formula, space group, system, method, remark, result
Co₀.₂₅Ga₀.₇₅Pt₃, Pm3̄m, statistically disordered mixed crystal, r²SCAN, -, mean absolute spin magnetic moment within Co atomic spheres 2.39 μ_B; mean absolute spin magnetic moment within Pt atomic spheres 0.09 μ_B
Sn0.857Cr0.143Se2, P-3m1, random alloy, r2SCAN+rVV10, -, mean absolute spin magnetic moment within Cr atomic spheres 2.84 μ_B
Y2Mo1.5Ti0.5O7, Fd-3m, random alloy, r2SCAN+U, "The cell didn't keep the structure that is given, since the atoms of one kind of site moved 0.10 Å together, so its values are those of a distorted form", mean absolute spin magnetic moment within Mo atomic spheres 1.12 μ_B
Ni₀.₈₇₅Cu₀.₁₂₅O, Fm3̄m, statistically disordered mixed crystal, r2SCAN+U, -, mean absolute spin magnetic moment within Cu atomic spheres 0.62 μ_B; mean absolute spin magnetic moment within Ni atomic spheres 1.65 μ_B
Zn₀.₂₅Mn₀.₇₅S, F4̄3m, statistically disordered mixed crystal, r²SCAN, -, mean absolute spin magnetic moment within Mn atomic spheres 4.13 μ_B
SrZr0.25Ru0.75O3, Pnma, random alloy, r²SCAN, -, mean absolute spin magnetic moment within Ru atomic spheres 1.12 μ_B; mean absolute spin magnetic moment within O atomic spheres 0.12 μ_B
Ca₃GeO₀.₂₅N₀.₇₅, Pm3̄m, statistically disordered mixed crystal, r²SCAN, -, mean absolute spin magnetic moment within Ge atomic spheres 0.09 μ_B
Cu₂Hg₀.₇₅Fe₀.₂₅GeS₄, I4̄2m, statistically disordered mixed crystal, r²SCAN, -, mean absolute spin magnetic moment within Fe atomic spheres 3.24 μ_B
Mn₀.₂₅Zr₀.₇₅Pt₃, Pm3̄m, statistically disordered mixed crystal, r²SCAN, -, mean absolute spin magnetic moment within Mn atomic spheres 4.29 μ_B; mean absolute spin magnetic moment within Pt atomic spheres 0.05 μ_B
CaCo₀.₇₅Mg₀.₂₅Si₂O₆, C2/c, statistically disordered mixed crystal, r2SCAN+U, -, mean absolute spin magnetic moment within Co atomic spheres 2.63 μ_B
La₀.₇₅Mg₀.₂₅CoGe, P4/nmm, statistically disordered mixed crystal, r²SCAN, -, mean absolute spin magnetic moment within Co atomic spheres 1.29 μ_B
LaCu₀.₈₇₅Al₀.₁₂₅O₃, R3̄c, statistically disordered mixed crystal, r²SCAN, -, mean absolute spin magnetic moment within Cu atomic spheres 0.74 μ_B
Sr0.625Ca0.375V3O7, Pnma, random alloy, r2SCAN+U, -, mean absolute spin magnetic moment within V atomic spheres 0.70 μ_B
V₀.₅Ti₀.₅O₂, Pnma, statistically disordered mixed crystal, r2SCAN+U, -, mean absolute spin magnetic moment within V atomic spheres 0.78 μ_B
SrV0.75Ru0.25O3, Pm-3m, random alloy, r2SCAN+U, -, mean absolute spin magnetic moment within V atomic spheres 0.71 μ_B; mean absolute spin magnetic moment within Ru atomic spheres 0.86 μ_B
Zn₀.₅Mg₀.₅V₂O₄, I4₁/a, statistically disordered mixed crystal, r2SCAN+U, -, mean absolute spin magnetic moment within V atomic spheres 1.50 μ_B